When tilasite (CaMg(AsO₄)F) is calculated with r2SCAN meta-GGA, the mean Bader basin volume (Ca) is 12.0 Å³, the mean Bader basin volume (Mg) is 4.5 Å³, the mean Bader basin volume (As) is 7.5 Å³, the mean Bader basin volume (O) is 15.0 Å³ and the mean Bader basin volume (F) is 12.9 Å³.

We ran r2SCAN+rVV10 on Rb₂RhBr₂Cl₄ [I4/mmm, tetragonal] and found that its mean Bader basin volume (Rb) is 26.4 Å³, its mean Bader basin volume (Rh) is 13.1 Å³, its mean Bader basin volume (Br) is 32.3 Å³ and its mean Bader basin volume (Cl) is 28.4 Å³.

When CaNi₄Si₂ [I4/mcm, tetragonal] is calculated with r2SCAN meta-GGA, the mean Bader basin volume (Ca) is 12.6 Å³, the mean Bader basin volume (Ni) is 12.7 Å³ and the mean Bader basin volume (Si) is 14.9 Å³.

We ran r2SCAN meta-GGA on CrPd₃Pt₁₂ [P4/mmm, tetragonal] and found that its mean Bader basin volume (Cr) is 9.2 Å³, its mean Bader basin volume (Pd) is 13.5 Å³ and its mean Bader basin volume (Pt) is 15.9 Å³.

We ran r2SCAN+U+rVV10 on Ni(UO₂)₂(PO₄)₂·12H₂O [P1̄, triclinic] and found that its mean Bader basin volume (Ni) is 9.0 Å³, its mean Bader basin volume (U) is 14.9 Å³, its mean Bader basin volume (H) is 1.8 Å³, its mean Bader basin volume (P) is 2.8 Å³ and its mean Bader basin volume (O) is 17.3 Å³.

When C₆H₄F₃N [P2₁2₁2₁, orthorhombic] is calculated with r2SCAN+rVV10, the mean Bader basin volume (C) is 9.3 Å³, the mean Bader basin volume (H) is 4.9 Å³, the mean Bader basin volume (N) is 15.9 Å³ and the mean Bader basin volume (F) is 15.7 Å³.

When Sm₂Zn₆Ge₃ [P6̄2m, hexagonal] is calculated with r2SCAN meta-GGA, the mean Bader basin volume (Sm) is 19.4 Å³, the mean Bader basin volume (Zn) is 15.7 Å³ and the mean Bader basin volume (Ge) is 22.4 Å³.

When La₄PSeS₂ [P2/m, monoclinic] is calculated with r2SCAN+rVV10, the mean Bader basin volume (La) is 22.7 Å³, the mean Bader basin volume (P) is 31.7 Å³, the mean Bader basin volume (Se) is 32.1 Å³ and the mean Bader basin volume (S) is 28.8 Å³.

We ran r2SCAN+rVV10 on FeTe [Cmme, orthorhombic] and found that its mean Bader basin volume (Fe) is 14.1 Å³ and its mean Bader basin volume (Te) is 36.2 Å³.

We ran r2SCAN meta-GGA on LiYPt₂Ga₂ [P3̄m1, trigonal] and found that its mean Bader basin volume (Li) is 3.3 Å³, its mean Bader basin volume (Y) is 15.1 Å³, its mean Bader basin volume (Pt) is 27.7 Å³ and its mean Bader basin volume (Ga) is 15.5 Å³.

We ran r2SCAN meta-GGA on HfTi₄Rh [C2/m, monoclinic] and found that its mean Bader basin volume (Hf) is 18.3 Å³, its mean Bader basin volume (Ti) is 14.4 Å³ and its mean Bader basin volume (Rh) is 27.0 Å³.

When ScVTe₂O₈ [P2₁/c, monoclinic] is calculated with r2SCAN+rVV10, the mean Bader basin volume (Sc) is 8.4 Å³, the mean Bader basin volume (V) is 7.3 Å³, the mean Bader basin volume (Te) is 16.9 Å³ and the mean Bader basin volume (O) is 14.2 Å³.

When (NH₄)₂Cu₂P₆O₁₈·8H₂O [P1̄, triclinic] is calculated with r2SCAN+U+rVV10, the mean Bader basin volume (N) is 15.6 Å³, the mean Bader basin volume (H) is 1.9 Å³, the mean Bader basin volume (Cu) is 9.0 Å³, the mean Bader basin volume (P) is 2.9 Å³ and the mean Bader basin volume (O) is 16.5 Å³.

When Yb₂MgSe₄ spinel is calculated with r2SCAN+rVV10, the mean Bader basin volume (Yb) is 15.2 Å³, the mean Bader basin volume (Mg) is 7.0 Å³ and the mean Bader basin volume (Se) is 37.9 Å³.

When C₁₅H₁₆N₄O₂ [P1̄, triclinic] is calculated with r2SCAN+rVV10, the mean Bader basin volume (C) is 9.8 Å³, the mean Bader basin volume (H) is 5.0 Å³, the mean Bader basin volume (O) is 20.5 Å³ and the mean Bader basin volume (N) is 13.2 Å³.

We ran r2SCAN meta-GGA on LaIrGe [Pnma, orthorhombic] and found that its mean Bader basin volume (La) is 20.5 Å³, its mean Bader basin volume (Ir) is 24.2 Å³ and its mean Bader basin volume (Ge) is 17.6 Å³.

We ran r2SCAN meta-GGA on MnGeN₂ [Pna2₁, orthorhombic] and found that its mean Bader basin volume (Mn) is 11.4 Å³, its mean Bader basin volume (Ge) is 8.7 Å³ and its mean Bader basin volume (N) is 13.7 Å³.

We ran r2SCAN+rVV10 on AgSbSBr₂ [Cmcm, orthorhombic] and found that its mean Bader basin volume (Ag) is 19.8 Å³, its mean Bader basin volume (Sb) is 22.1 Å³, its mean Bader basin volume (S) is 24.8 Å³ and its mean Bader basin volume (Br) is 30.4 Å³.

When C₂H₁₄F₂Fe₂N₂O₁₀S₂ [P1̄, triclinic] is calculated with r2SCAN+U+rVV10, the mean Bader basin volume (F) is 13.7 Å³.

We ran r2SCAN meta-GGA on Mg₆MnSe₈ [Fm3̄m, cubic] and found that its mean Bader basin volume (Mg) is 6.0 Å³, its mean Bader basin volume (Mn) is 10.6 Å³ and its mean Bader basin volume (Se) is 34.1 Å³.

When PbBi₃O₇ [C222₁, orthorhombic] is calculated with r2SCAN meta-GGA, the mean Bader basin volume (Pb) is 14.1 Å³, the mean Bader basin volume (Bi) is 17.8 Å³ and the mean Bader basin volume (O) is 14.4 Å³.

We ran r2SCAN meta-GGA on Cu5Al2 [Cccm] and found that its mean Bader basin volume (Cu) is 14.4 Å³ and its mean Bader basin volume (Al) is 8.2 Å³.

When K2PaUTe4 [P2/m] is calculated with r2SCAN+rVV10, the mean Bader basin volume (K) is 22.0 Å³, the mean Bader basin volume (Pa) is 24.7 Å³, the mean Bader basin volume (U) is 24.6 Å³ and the mean Bader basin volume (Te) is 48.1 Å³.

We ran r2SCAN meta-GGA on Pd₄Zn₂InSn [P4/mmm, tetragonal] and found that its mean Bader basin volume (Pd) is 17.7 Å³, its mean Bader basin volume (Zn) is 12.2 Å³, its mean Bader basin volume (In) is 15.4 Å³ and its mean Bader basin volume (Sn) is 16.2 Å³.

We ran r2SCAN+rVV10 on K₄CdBi₂ [C222₁, orthorhombic] and found that its mean Bader basin volume (K) is 26.6 Å³, its mean Bader basin volume (Cd) is 44.3 Å³ and its mean Bader basin volume (Bi) is 69.8 Å³.

When Ba₂GaTiTe₅ [Cmc2₁, orthorhombic] is calculated with r2SCAN+rVV10, the mean Bader basin volume (Ba) is 28.1 Å³, the mean Bader basin volume (Ga) is 17.8 Å³, the mean Bader basin volume (Ti) is 12.8 Å³ and the mean Bader basin volume (Te) is 43.0 Å³.

When Mg2Ag5Ga4 [Immm] is calculated with r2SCAN meta-GGA, the mean Bader basin volume (Mg) is 8.0 Å³, the mean Bader basin volume (Ag) is 21.9 Å³ and the mean Bader basin volume (Ga) is 20.0 Å³.

When Cu₂SiTe₄ [I4̄2m, tetragonal] is calculated with r2SCAN+rVV10, the mean Bader basin volume (Cu) is 16.1 Å³, the mean Bader basin volume (Si) is 17.0 Å³ and the mean Bader basin volume (Te) is 34.9 Å³.

We ran r2SCAN+rVV10 on RbAgSe₄ [P2₁2₁2₁, orthorhombic] and found that its mean Bader basin volume (Rb) is 27.3 Å³, its mean Bader basin volume (Ag) is 22.1 Å³ and its mean Bader basin volume (Se) is 30.0 Å³.

When LaRuAl₄ [Pmma, orthorhombic] is calculated with r2SCAN meta-GGA, the mean Bader basin volume (La) is 23.1 Å³, the mean Bader basin volume (Ru) is 36.8 Å³ and the mean Bader basin volume (Al) is 13.9 Å³.

When C15H16O5 [P-1] is calculated with r2SCAN+rVV10, the mean Bader basin volume (C) is 8.5 Å³, the mean Bader basin volume (H) is 6.3 Å³ and the mean Bader basin volume (O) is 15.5 Å³.

When La3In [I4/mmm] is calculated with r2SCAN meta-GGA, the mean Bader basin volume (La) is 30.2 Å³ and the mean Bader basin volume (In) is 39.4 Å³.